DFT results

* AuAg9In2 [#65]: optB88-vdW average volume per atom 18.4 Å^3/atom